| crystal | method | remark | result |
|---|---|---|---|
| P3_221 SiO2(10-10)/P-3m1 Pr2O3(01-11) heterostructure | r2SCAN+rVV10 with HSE06 band edges | 4f levels left out | E_v(SiO2) - E_v(Pr2O3) -1.47 eV; E_c(SiO2) - E_c(Pr2O3) 1.20 eV |
| P4/nmm PbBrF(001)/P6_3/mmc InSe(0001) heterostructure | r2SCAN+rVV10 with HSE06 band edges | - | E_v(PbBrF) - E_v(InSe) -1.94 eV; E_c(PbBrF) - E_c(InSe) 0.204 eV |
| P4/nmm SrTiN2(001)/Fd-3m Si(100) heterostructure | r2SCAN+rVV10 with HSE06 band edges | - | E_v(SrTiN2) - E_v(Si) -1.04 eV; E_c(SrTiN2) - E_c(Si) -0.236 eV |
| P-3m1 SrZn2As2(10-11)/I-42d AgAlSe2(110) heterostructure | r2SCAN+rVV10 with HSE06 band edges | - | E_v(SrZn2As2) - E_v(AgAlSe2) 1.23 eV; E_c(SrZn2As2) - E_c(AgAlSe2) 0.00407 eV |
| Ia-3 Lu2O3(100)/P-42_1m AgYTe2(001) heterostructure | r2SCAN+rVV10 with HSE06 band edges | - | E_v(Lu2O3) - E_v(AgYTe2) -3.40 eV; E_c(Lu2O3) - E_c(AgYTe2) 0.883 eV |
| P63/mmc MoS2(0001) on P-3m1 MgO2H2(0001) | r2SCAN+rVV10 with HSE06 band edges | - | E_v(MoS2) - E_v(MgO2H2) 0.281 eV; E_c(MoS2) - E_c(MgO2H2) -4.82 eV |
| R-3m KLaTe2(10-14) on F-43m BP(110) | r2SCAN+rVV10 with HSE06 band edges | - | E_v(KLaTe2) - E_v(BP) -0.0129 eV; E_c(KLaTe2) - E_c(BP) -0.00409 eV |
| R-3m Sr3V2O8(0001)/R-3c Al2O3(0001) heterostructure | r2SCAN+rVV10 with HSE06 band edges | - | E_v(Sr3V2O8) - E_v(Al2O3) 0.503 eV; E_c(Sr3V2O8) - E_c(Al2O3) -2.46 eV |
| Pnma Bi2S3(100)/R-3m SmSI(0001) heterostructure | r2SCAN+rVV10 with HSE06 band edges | 4f levels left out | E_v(Bi2S3) - E_v(SmSI) 0.612 eV; E_c(Bi2S3) - E_c(SmSI) -0.938 eV |
| R-3m TlBiS2(10-14)/Fm-3m SrS(100) heterostructure | r2SCAN+rVV10 with HSE06 band edges | - | E_v(TlBiS2) - E_v(SrS) 1.56 eV; E_c(TlBiS2) - E_c(SrS) -1.46 eV |
| R-3m RbErO2(0001)/I4_1/amd YPO4(100) heterostructure | r2SCAN+rVV10 with HSE06 band edges | 4f levels left out | E_v(RbErO2) - E_v(YPO4) 5.90 eV; E_c(RbErO2) - E_c(YPO4) 3.12 eV |
| F-43m CdS(110)/C2/m Ga2O3(100) heterostructure, fit 2 | r2SCAN+rVV10 with HSE06 band edges | - | E_v(CdS) - E_v(Ga2O3) 1.69 eV; E_c(CdS) - E_c(Ga2O3) -0.371 eV |
| P4mm PbTiO3(100)/F-43m CdSe(110) heterostructure | r2SCAN+rVV10 with HSE06 band edges | - | E_v(PbTiO3) - E_v(CdSe) -1.01 eV; E_c(PbTiO3) - E_c(CdSe) 0.462 eV |
| P2_12_12_1 BeO2H2(001)/F-43m BP(100) heterostructure | r2SCAN+rVV10 with HSE06 band edges | - | E_v(BeO2H2) - E_v(BP) -3.63 eV; E_c(BeO2H2) - E_c(BP) 2.02 eV |
| C2 BaTi2O5(10-1)/Pm-3m SrTiO3(110) heterostructure | r2SCAN+rVV10 with HSE06 band edges | - | E_v(BaTi2O5) - E_v(SrTiO3) 0.158 eV; E_c(BaTi2O5) - E_c(SrTiO3) 0.393 eV |
| P2_12_12_1 KAs(001)/P4_2/mnm SnO2(110) heterostructure | r2SCAN+rVV10 with HSE06 band edges | - | E_v(KAs) - E_v(SnO2) 3.45 eV; E_c(KAs) - E_c(SnO2) 1.94 eV |